According to r2SCAN, CaAlO(BO3) in C2/c has a magnetization M of 0.00 μ_B/atom.
At the Boltzmann equation in r2SCAN+U level, triclinic KFePtO$_{4}$ in P-1 (remark: without scattering by spins) shows a maximum-to-minimum directional phonon thermal conductivity ratio at room temperature from r²SCAN+U of 4.3, a lowest directional κ$_{L}$ at room temperature (r²SCAN+U) of 2.37 W/(m·K) and a Tr(κ$_{ph}$)/3 at room temperature from the phonon Boltzmann equation at the r2SCAN+U level of 6.75 W/(m·K).
At the r2SCAN+rVV10 level, a (110)-oriented tetragonal Li$_{2}$BaGeSe$_{4}$ surface in I-42m shows a specific surface energy of 0.55 J/m².
At the HSE06 level, monoclinic PdPtSe$_{3}$ in P2/c shows a calculated electronic band gap of 0.00 eV.
According to HSE06, rhombohedral BaMgNi$_{2}$O$_{6}$ in R-3 (temperature: 300) has a HSE06 lattice thermal conductivity κ$_{lat}$ in the c direction at room temperature from the phonon Boltzmann equation of 7.63 W/(m·K).
According to r2SCAN+rVV10, monoclinic GaVO$_{2}$(OH)$_{2}$ in C2/m has a mass per unit volume of 4.35 g/cm3, an energy relative to the most stable decomposition products of 35 meV per atom and a cohesion energy of 4.92 eV/atom.
At the r2SCAN level, MgIn5Ga in Pbcm shows a mass per unit volume of 6.48 g/cm3, a cohesion energy of 2.37 eV/atom and a DOS(E$_{F}$) of 0.43 per eV per atom.
According to r2SCAN, tetragonal Na$_{2}$ZnSnS$_{4}$ in I-42m has a r2SCAN electronic dielectric constant of 5.10.